{"formula": "2H-AlN", "case": "pair made of a substitutional Mg impurity at the Al site and an Al-site vacancy, Q = -1, S = 3/2, point group ~Cs", "xc": "DD-PBE0 on HSE06 geometries", "spin population summed over all Al atoms [electrons]": 0.02, "spin population summed over all Mg atoms [electrons]": 0.00, "spin population summed over all N atoms [electrons]": 2.98}
{"formula": "a Ga dangling bond (backed by two As and one O) near the interface of Al2O3 on cation-terminated In0.5Ga0.5As(001)", "case": "0.5 Å into the In0.5Ga0.5As from interface 1, the upper cation-terminated (001) face of In0.5Ga0.5As against Al2O3, total charge 0, reaction: Ga-H → H in one of that atom's back bonds", "xc": "r2SCAN + transition-state theory with a kT/h prefactor", "remark": "one path at one site in one model; the bonds that change differ from those named; not checked against measurements", "lg(k_f/s⁻¹), ZPE-corrected, at 125 °C": -3.2, "lg(k_f/s⁻¹), ZPE-corrected, at 400 °C": 3.6}
{"formula": "ordered Hf0.5Zr0.5O2", "sg": "Pc", "case": "pair made of a substitutional Al impurity at the Hf site and a substitutional Al impurity at the Zr site, ferroelectric orthorhombic phase with alternating (001) planes of Hf and Zr, q = -1, S = 1/2, near-C1 symmetry", "xc": "DD-PBE0 on HSE06 geometries", "remark": "this charge is never the stable one", "spin population summed over all Al atoms [electrons]": -0.01, "spin population summed over all Hf atoms [electrons]": -0.01, "spin population summed over all O atoms [electrons]": 1.03, "spin population summed over all Zr atoms [electrons]": -0.01}
{"formula": "a-GaZnO (Ga:Zn = 1:2)", "case": "Ga atom (bonded to 4 O; 3.19 Å from the defect) at an O vacancy holding two H (charge +2; as one H on metal and a hydroxyl; the missing O was bonded to 1 Ga and 3 Zn; nearest metals Ga at 1.7 Å, Zn at 2.1 Å, Zn at 2.3 Å, Zn at 2.9 Å and Ga at 3.4 Å)", "xc": "r2SCAN meta-GGA", "remark": "not checked against measurements; a learned potential made the glass; without the cell's charged background, about 0.2 eV higher per unit of positive charge; with the core hole its sign may differ", "Ga 1s binding energy shift in the initial-state approximation, relative to the Ga mean in the pristine film [eV]": -0.27, "initial-state ΔBE(Ga 1s) vs. the same atom without the defect [eV]": 0.09}
{"formula": "amorphous SiO2 with 4.1 OH per nm²", "case": "band of the Si-O stretch of OH bonded to Si (mixed with the Si-O stretch of O bonded to Hf and Si; the higher in wavenumber of 2 such; one mode per cell) at the reacting site after the step O-H* + O-HfBr3* → (O)2HfBr2* + HBr (earlier: HfBr4 binds at O-H and loses Br as HBr), 1.5 nm² cell", "xc": "r2SCAN+rVV10", "remark": "such values missed their lab check in r2SCAN+rVV10; one small patch, and a learned potential made the glass; the product may have lower forms", "harmonic frequency [1/cm]": 1024}
{"formula": "amorphous In-Ga-Zn oxide (In:Ga:Zn = 1:1:2)", "case": "Zn atom (bonded to 5 O; 2.77 Å from the defect) at interstitial H (charge -1; as a hydroxyl; nearest metals Zn at 2.5 Å, Ga at 2.5 Å, Zn at 2.6 Å, Ga at 2.7 Å and Zn at 2.8 Å)", "xc": "LAK on r2SCAN geometries", "remark": "such values missed their lab check; a learned potential made the glass; metals trap two of the electrons, and in HSE06 such forms are almost never as stable as charge +1; includes a lasting rearrangement of the glass", "⁶⁷Zn quadrupole coupling constant (C_Q) [MHz]": 22.4}
{"formula": "clean (10-10) facet of GaN", "case": "ordered monolayer of the thiol C12H10S (R-SH → RS* + H*, R = biphenyl-4-yl, H* on a surface anion), molecules packed at 4.06 per nm², 2 to a cell", "xc": "r2SCAN+rVV10 on rev-vdW-DF2 geometries", "remark": "this kind of calculation missed its lab check; such changes were mostly too negative", "work function change upon coating (vacuum level shift, no band bending) [eV]": -0.62}
{"formula": "A-type La2O3", "case": "pair made of a substitutional N impurity at the O site and a substitutional Zr impurity at the La site, charge +3, at a 4-fold site of O, C1 symmetry, local vibrational mode: the only one found about its light atoms, mainly a stretch of O-N", "xc": "RPBE at r2SCAN's lattice", "remark": "its lab check passed, but had no case like this", "harmonic vibrational frequency [1/cm]": 1024}
{"formula": "bare W(110) slab", "case": "C atom (in CH3; bonded to 3 H, and to 3 W of the surface) of reacted Pt(MeCp)Me3 (split into C8H13Pt (on W) and CH3 (on W)), adsorption density 0.88 nm⁻²", "xc": "PBEsol ΔSCF on r2SCAN+rVV10 geometries", "remark": "not checked against measurements; other products may be lower", "C 1s binding energy plus the adsorbate-free surface's work function, minus the 1s binding energy of C bonded to 3 H and Pt in gas-phase Pt(MeCp)Me3 [eV]": -0.21}
{"formula": "Be-doped InSb (F-43m, 4.5×10²⁰ cm⁻³, 3.12% of In sites substituted)", "case": "regular array of uncharged dopant atoms, r2SCAN+rVV10-optimized cell of the undoped host, spin-orbit effects omitted", "xc": "LAK on r2SCAN geometries", "remark": "not checked against measurements", "E_VBM − E_F [eV]": 0.193, "distance of the Fermi level below the bottom of the conduction band [eV]": 0.552}
{"formula": "zinc-blende InP", "sg": "F-43m", "case": "Mo on In's site, net spin 2 μB at charge +1 and 1 μB at charge 0", "xc": "HSE06 hybrid DFT", "remark": "such values missed their lab check", "Franck–Condon shift d_FC in charge state +1, from the geometry of charge state 0 [eV]": 0.10, "Huang–Rhys S of the final charge state +1 after a vertical transition at the geometry of charge state 0": 4.7, "effective phonon energy ħΩ in charge state +1, along the +1/0 configuration coordinate [meV]": 17, "Franck–Condon shift d_FC in charge state 0, from the geometry of charge state +1 [eV]": 0.10, "Huang–Rhys S of the final charge state 0 after a vertical transition at the geometry of charge state +1": 4.6, "effective phonon energy ħΩ in charge state 0, along the +1/0 configuration coordinate [meV]": 18}
{"formula": "a free-standing (0001) film of 7 cation layers cut from wurtzite (P63mc) GaN", "case": "2×2 cell, with 3 × (OH⁻ added on the positive face and H⁺ added on the negative face), doped with 1 In for Ga per 35 Å² cell, dopants in the outermost cation layer at the polarization's negative face", "xc": "r2SCAN+rVV10", "remark": "this method missed its lab check", "In segregation energy relative to the film centre, negative when favourable [eV per In]": 0.019}